{"compound": "In3AsSSe2", "space_group": "Pmn21", "system": "Sb substituting for As, 1 in 4", "method": "hybrid DFT (HSE06)", "ΔE_sub [eV]": 0.53}
{"compound": "Ti2CuAl", "space_group": "P3m1, trigonal", "system": "substitutional zinc impurity at the aluminum site (next to 6 Al, 3 Cu and 3 Ti), 1 in 8", "method": "DFT (r2SCAN)", "ΔE_sub [eV]": 0.43}
{"compound": "ZnIn2SnO6", "space_group": "R3, rhombohedral", "system": "substitutional germanium impurity at the tin site, 1 in 7", "method": "r2SCAN+rVV10", "remark": "doubtful: it includes the strain energy of another functional's geometry", "ΔE_sub [eV]": 0.20}
{"compound": "MgPd2Cu", "space_group": "C2/m, monoclinic", "system": "substitutional cobalt impurity at the copper site, 1 in 8", "method": "DFT-PBEsol", "ΔE_sub [eV]": 1.01}
{"compound": "Y2NbIr4Si3", "space_group": "P-4m2, tetragonal", "system": "substitutional arsenic impurity at the silicon site (5-fold site), 1 in 12", "method": "DFT-PBEsol", "ΔE_sub [eV]": 0.90}
{"compound": "tetragonal PbTiO3", "space_group": "P4mm", "system": "Ru substituting for Pb, 1 in 8", "method": "WC", "remark": "doubtful: it includes the strain energy of another functional's geometry", "ΔE_sub [eV]": 3.40}
{"compound": "TaGeTe4", "system": "Bi substituting for Ge in a sheet, 1 in 6", "method": "BEEF-vdW", "remark": "doubtful: it includes the strain energy of another functional's geometry", "ΔE_sub [eV]": 0.37}
{"compound": "ScRh2Pt", "space_group": "P4/mmm, tetragonal", "system": "substitutional titanium impurity at the scandium site, 1 in 8", "method": "PET-MAD-S 1.6 (machine-learned potential)", "ΔE_sub [eV]": 0.08}
{"compound": "NbSn4S8Se2", "space_group": "P-3m1, trigonal", "system": "substitutional chlorine impurity at the selenium site, 1 in 6", "method": "MACE-MPA-0 (machine-learned potential)", "remark": "doubtful: it includes the strain energy of another functional's geometry", "ΔE_sub [eV]": -1.03}
{"compound": "neptunium disilicide (NpSi2)", "space_group": "C2/c, monoclinic", "system": "substitutional tantalum impurity at the neptunium site, 1 in 8", "method": "DFT-PBEsol", "ΔE_sub [eV]": 1.17}
{"compound": "BaPr2CuO5", "space_group": "P4/mbm, tetragonal", "system": "substitutional fluorine impurity at the oxygen site (4-fold site), 1 in 20", "method": "DFT-PBEsol", "ΔE_sub [eV]": -0.89}
{"compound": "enargite-type Cu3SbS4", "system": "substitutional magnesium impurity at the copper site (site 1 of 2), 1 in 12", "method": "r2SCAN+SOC", "remark": "doubtful: it includes the strain energy of another functional's geometry", "ΔE_sub [eV]": -1.78}
{"compound": "GaB2P2Sb", "space_group": "P3m1", "system": "Si substituting for P (next to 3 B and 1 Ga), 1 in 8", "method": "DFT (r2SCAN)", "ΔE_sub [eV]": 0.29}
{"compound": "MgMn2Rh3", "space_group": "P4/mmm", "system": "Cd substituting for Mg, 1 in 4", "method": "MACE-MPA-0 (machine-learned potential)", "ΔE_sub [eV]": 0.86}
{"compound": "MgYPd2", "space_group": "P4/mmm, tetragonal", "system": "substitutional lead impurity at the magnesium site, 1 in 8", "method": "mBEEF", "remark": "doubtful: it includes the strain energy of another functional's geometry", "ΔE_sub [eV]": 0.94}
{"compound": "WMoS2Te2", "space_group": "P21/m", "system": "P substituting for S (next to 3 W), 1 in 8", "method": "HSE06+D3(BJ)", "ΔE_sub [eV]": 1.81}